Calculated properties

Q: What does PBEsol+DMFT give for tetragonal strontium ferromolybdate (Sr₂FeMoO₆) [#123]?
A: The largest screened d-shell local moment in the paramagnetic phase is 4.498 μB and the maximum short-time (τ = 0) d-shell moment is 4.557 μB.

Task: estimate the PBEsol+DMFT result for monoclinic SiMnSe₄ [#12] ((100)-plane biaxial strain: -0.5%).
Answer: largest screened d-shell local moment in the paramagnetic phase 3.121 μB and maximum short-time (τ = 0) d-shell moment 3.360 μB

Q: What does PBEsol+DMFT give for trigonal Mo₂CrTaN₄ [#164] (with the lattice vectors of Mo₂CrRuN₄)?
A: The largest screened d-shell local moment in the paramagnetic phase is 1.150 μB, the maximum short-time (τ = 0) d-shell moment is 2.158 μB and the quasiparticle mass renormalisation is 1.829.

Task: estimate the PBEsol+DMFT result for HfPdHg2 [P4/mmm].
Answer: largest screened d-shell local moment in the paramagnetic phase 0.017 μB, maximum short-time (τ = 0) d-shell moment 0.709 μB and quasiparticle mass renormalisation 1.006